Calculated properties

Q: What does r²SCAN give for substoichiometric polar Pca2_1 Hf₀.₅Zr₀.₅O₂ with uncompensated oxygen vacancies occupying 3.12% of the O sublattice ((111) film, biaxial strain ε = 0%, one Hf₁₆Zr₁₆O₆₂ quasirandom cell, lowest-lying unconstrained +P to −P path found, 32 f.u.) (remark: not checked against measurements; a path that begins at a vacancy wasn't tried)?
A: The energy barrier for polarization reversal is 58.6 meV per formula unit.

Task: estimate the HSE06 result for Sc on Hf's site in monoclinic HfO2 (P21/c) (charge +1, spin 1, about C1 symmetry) (remark: a lower, rearranged state exists).
Answer: net unpaired spin on all hafnium atoms combined -0.06 electrons, net unpaired spin on all oxygen atoms combined 2.07 electrons and net unpaired spin on all scandium atoms combined -0.02 electrons

Task: estimate the r2SCAN+rVV10 result for a free-standing (100) film of 6 cation layers cut from rutile (P42/mnm) SnO2 (2×1 cell, with 1 × (3 O replaced by 2 N) on each face per 30 Å² cell) (remark: not checked against measurements).
Answer: mean bond length of surface nitrogen with 3 cation neighbours 2.17 angstrom, ⟨q_Bader⟩ of surface N_3c -1.37 e, mean bond length of surface oxygen with 2 cation neighbours 2.02 angstrom, ⟨q_Bader⟩ of surface O_2c -1.16 e, mean bond length of surface oxygen with 3 cation neighbours 2.02 angstrom and ⟨q_Bader⟩ of surface O_3c -1.30 e

Task: estimate the r2SCAN+rVV10 result for polar orthorhombic (Pca21) Hf0.5Zr0.5O2 with N on 3.12% of the anion sites and compensating vacancies on 1.56% of the O sites ((111) film at -2% biaxial strain, one quasi-random Hf16Zr16O61N2 cell, single domain, axis 1 the long one and 3 along the polarization as counted from fluorite) (remark: not checked against measurements).
Answer: piezoelectric constant e33 -1.51 C m⁻², piezoelectric constant e31 -0.95 C m⁻², piezoelectric constant e32 -1.57 C m⁻², piezoelectric constant e15 -0.07 C m⁻² and piezoelectric constant e24 0.74 C m⁻²

Task: estimate the RPBE//rev-vdW-DF2 result for Al(CH₃)Cl₂ on Rh(100) (remark: the same calculation in rev-vdW-DF2 missed its lab check on binding energies; some starts fell apart, so it may be short-lived).
Answer: harmonic-oscillator adsorption free energy at 10 Pa, 200 °C 0.23 eV, harmonic-oscillator adsorption free energy at 10 Pa, 300 °C 0.49 eV and harmonic-oscillator adsorption free energy at 10 Pa, 400 °C 0.75 eV

Task: estimate the LAK on r2SCAN geometries result for an O atom (bonded to 1 Ga and 3 Zn; 3.10 Å from the defect) at interstitial H (charge -1; as a hydroxyl; nearest metals Zn at 2.5 Å, Zn at 2.5 Å, Zn at 2.7 Å, Ga at 2.8 Å and In at 3.1 Å) in amorphous indium gallium zinc oxide with an atomic ratio of In:Ga:Zn = 1:1:2 (remark: such values missed their lab check; a learned potential made the glass; it may ionize in a larger cell; metals trap two of the electrons, and in HSE06 such forms are almost never as stable as charge +1; includes a lasting rearrangement of the glass).
Answer: ¹⁷O quadrupolar coupling constant C_Q -3.30 MHz

Task: estimate the DD-PBE0 on r2SCAN geometries result for an extra Co atom in low-density amorphous SiO₂ (total charge -1, EF halfway between the band edges, sample mean over cells with the metal at each cell's lowest-energy site) (remark: not checked against measurements; the glass is a bond-switching model).
Answer: solution energy referenced to the isolated Co atom 3.18 eV

Q: What does r²SCAN give for vacancy-mediated migration of Ga in TaN (P6̄m2) (replacing nitrogen, with a nitrogen-site vacancy as its partner) (remark: not checked against measurements; may not be converged with the cell's size)?
A: The Eb(solute–vacancy), with Eb > 0 for attraction is 0.88 eV.

Task: estimate the PBEsol on HSE06 geometries result for a Si-on-N antisite adjacent to a Si-on-N antisite (Si_N–Si_N) in beta-Si₃N₄ (charge +1, spin 1/2, on the N site with 3 Si at a mean 1.73 Å and the N site with 3 Si at a mean 1.73 Å, about C3 symmetry, nucleus: Si with 4 Si at 2.20 to 2.43 Å, part of the defect, 2.43 Å from the atom with the most spin) (remark: this charge is never the stable one; the isotropic part lacks core polarization).
Answer: ²⁹Si isotropic hyperfine coupling constant -77.0 MHz and ²⁹Si dipolar hyperfine coupling T (A∥ = a_iso + 2T) -35.6 MHz

Q: What does RPBE//rev-vdW-DF2 give for the reaction cyclo[CHCHCHCHCHCHCHCH]* → cyclo[CCHCHCHCHCHCHCH]* + H* on Al/Cu-terminated η2-CuAl(001) (axes b < c < a) (remark: a much lower path may exist)?
A: The ETS − EIS, with the adsorbed reactant as initial state is 1.85 eV and the saddle-point energy with respect to the gaseous reactant is 0.67 eV.

Q: What does RPBE//rev-vdW-DF2 give for H elimination from Mo((CH₃)₃CN)2(N(CH₃)₂)2* to Mo((CH₃)₃CN)2(CH₃NCH₂)(N(CH₃)₂)* + H* on the Mo(110) slab precovered by 9.1 CO species per nm² (slab cell with a surface area of 1.75 nm²) (remark: the reactant is unbound in this method, so this means little)?
A: The ETS − EIS, with the adsorbed reactant as initial state is 0.33 eV.

Task: estimate the LAK on r2SCAN geometries result for an In atom (bonded to 6 O at 2.12 to 2.25 Å) (the higher in coupling of 2 such) in amorphous indium gallium zinc oxide with an atomic ratio of In:Ga:Zn = 3:1:1 (quenched structure 7, no defects) (remark: such values missed their lab check, which had only other elements; a learned potential made the glass).
Answer: ¹¹⁵In quadrupolar coupling constant C_Q 115 MHz

Task: estimate the B3LYP-D4/C-PCM result for the second transition state in the aqueous cleavage of the Ge-Si bond of GeH(SiH3)(OH)-SiH3 (a cluster model of SiGe) by F⁻ with NH4⁺ (3 further explicit waters, etchant at 1 mol/L, its parts already together, direct path with no adduct; at this point: H transfer).
Answer: interatomic distance r(Ge-Si) for the bond to the departing group 4.081 angstrom and imaginary frequency (absolute value) 1068 cm^-1

Q: What does r²SCAN give for Al₂Pt (Fm3̄m) (C1 fluorite lattice, fully relaxed shear along [112̄] on the (111) plane) (remark: past the first instability in r2SCAN)?
A: The interatomic distance of the Al-Al neighbours stretched most by the load at 17.5% strain in shear is 3.252 angstrom, the interatomic distance of the Al-Al neighbours stretched most by the load at 21% strain in shear is 3.352 angstrom, the interatomic distance of the Al-Al neighbours stretched most by the load at 24.5% strain in shear is 3.452 angstrom, the interatomic distance of the Al-Al neighbours stretched most by the load at 28% strain in shear is 3.563 angstrom, the interatomic distance of the Al-Al neighbours stretched most by the load at 31.5% strain in shear is 3.681 angstrom and the interatomic distance of the Al-Al neighbours stretched most by the load at 33% strain in shear is 3.744 angstrom.

Task: estimate the one-shot HSE06 on r2SCAN+rVV10 orbitals and geometries result for a slab model of the tetragonal Hf₀.₅Zr₀.₅O₂ (101) surface (P42/nmc, free-standing, 2 cation layers) (3.6 × 3.6 × 5.2 Å cell setting, Hf/Zr ordered in alternate layers, 4 O removed per 45 Å² of each surface and 2 F added per atom removed) (remark: not checked against measurements; the film left that phase as it relaxed, and what it became depends on the search; the k-mesh can miss a band edge).
Answer: ionisation energy on the higher-vacuum-level side 10.60 eV, ionisation energy I measured to the lower of the slab's two vacuum levels 10.55 eV, χ (face with higher E_vac) 3.97 eV and lower-vacuum-level-side electron affinity 3.93 eV

Q: What does r2SCAN molecular dynamics give for the recoil ejection of GeCl from the surface of clean Ge(100)-p(2×2) buckled-dimer surface after addition of 3.1 HCl per nm² (6.964 eV center-of-mass recoil of GeCl along the outward normal, with its Ge atom 2.03 Å below the highest atom and 3 Ge-Ge bonds to the substrate, cell area 1.28 nm², T = 0 K, one trajectory)?
A: The GeCl height at 161.39 fs relative to its initial position is 3.50 angstrom, the GeCl height at 200.99 fs relative to its initial position is 4.00 angstrom and the GeCl height at 247.19 fs relative to its initial position is 4.52 angstrom.

Q: What does LAK on r2SCAN geometries give for an O atom (bonded to 4 In at 2.13 to 2.28 Å) (the lower in coupling of 2 such) in amorphous indium gallium zinc oxide with an atomic ratio of In:Ga:Zn = 10:1:1 (quenched structure 6, no defects) (remark: such values missed their lab check; a learned potential made the glass)?
A: The ¹⁷O quadrupolar coupling constant C_Q is -1.72 MHz.

Task: estimate the optB88-vdW//rev-vdW-DF2 result for the reaction Ir(MeCp)(cod)* → Ir(cod)* + (MeCp)* on Ir(100) (cod: 1,5-cyclooctadiene) (remark: the same calculation in rev-vdW-DF2 missed its lab check; the path may rise further; only an estimate, as no saddle converged).
Answer: ETS − EIS, with the adsorbed reactant as initial state 0.19 eV and saddle-point energy with respect to the gaseous reactant -1.52 eV

Task: estimate the r2SCAN with a full core hole result for an O atom (neighbours Zn at 1.93 Å (which has 4 O), Zn at 2.11 Å (4 O), In at 2.18 Å (5 O), In at 2.33 Å (5 O); 2.49 Å from the defect) at an O vacancy (charge +2; the missing O was bonded to 1 In and 3 Zn; nearest metals Zn at 2.2 Å, In at 2.3 Å, Zn at 2.5 Å, Zn at 2.5 Å and Zn at 3.4 Å) in amorphous indium gallium zinc oxide with an atomic ratio of In:Ga:Zn = 3:1:2 (broadened by 1 eV, energy scale aligned to the experimental peak of ZnO) (remark: such values missed their lab check; a learned potential made the glass).
Answer: O K-edge absorption threshold (taken at a cross-section of 0.25 Mb) 531.25 eV, spectral centroid Ec of the oxygen K-edge absorption in the range 528 to 548 eV 538.33 eV, energy position of peak 1 of 5 in the O K-edge X-ray absorption near-edge structure 532.4 eV, photon energy of O K-edge absorption peak 2 of 5 533.8 eV, O K-edge XANES peak position (peak 3 of 5) 535.4 eV and position of the 4th of 5 absorption peaks at the O K edge 539.4 eV

Q: What does r2SCAN+rVV10 give for the P21/c monoclinic phase of ZrO₂ with Ba dopants at 6.25% of cation sites and charge-neutralizing O vacancies at 3.12% of sites (+2% biaxial strain relative to the polar phase's (111) plane, lowest-energy orientation for this phase, one Zr₃₀Ba₂O₆₂ SQS cell)?
A: The mean interatomic distance from Ba to its bonded neighbors is 2.605 angstrom.

Q: What does r²SCAN give for Co on Si's site near the interface of pseudomorphic Si0.75Ge0.25 on Si(001) (d = 2.1 Å from interface 1 into Si₀.₇₅Ge₀.₂₅, NN: 4 Si) (remark: one site in one model)?
A: The thermodynamic charge transition level ε(0/-1) referenced to the Si₀.₇₅Ge₀.₂₅ valence band maximum is 0.26 eV.

Q: What does HSE06 on r2SCAN geometries give for a Ga atom (with a share of the trapped electrons; neighbours O at 1.86, 1.97 and 1.97 Å; nearest metal Ga at 2.62 Å; 1.56 Å from the defect) at an O vacancy (charge 0; the missing O was bonded to 3 Ga; nearest metals Ga at 1.6 Å, Ga at 1.7 Å, Ga at 1.8 Å, Ga at 3.2 Å and Ga at 3.4 Å) in amorphous Ga2O3 (remark: such values missed their lab check; a learned potential made the glass)?
A: The NQCC C_Q for Ga-71 is -23.2 MHz and the electric field gradient asymmetry parameter is 0.62.

Q: What does HSE06 ΔSCF on r2SCAN geometries give for a B atom occupying a Mg lattice site adjacent to a N atom occupying an O lattice site (B_Mg–N_O) in MgO (charge 0, atom: Mg with 5 O at 2.02 to 2.17 Å, 1 N at 2.12 Å and 1 B at 2.35 Å, 2.1 Å from the defect) (remark: such values missed their lab check, which had only other elements; the frozen core may make Mg's shifts 10 to 20% too large)?
A: The Mg 2p XPS chemical shift relative to the defect-free host is -0.08 eV.

Q: What does r2SCAN+rVV10//rev-vdW-DF2 give for Ru(tmm)(CO)3 adsorbed on Al/Ru-terminated RuAl(110) (tmm: trimethylenemethane) (remark: the same calculation in rev-vdW-DF2 missed its lab check; a pose with a barely broken bond is lower; some starts fell apart, so it may be short-lived; the slab's lower magnetic state isn't used)?
A: The adsorption energy ΔE_ads (exothermic negative) is -3.51 eV and the E_f (vs. Ru(s), CH₄(g), H₂O(g), H₂(g)) is 8.03 eV.